DFT results

formula	space group	system	functional	remark	top optical phonon [cm⁻¹]
barium manganese gallium germanide BaMnGa₂Ge	P4/mmm	under biaxial strain of +2.4% in the (100) plane, other dimensions fixed	DFT-PBEsol	without LO-TO splitting	324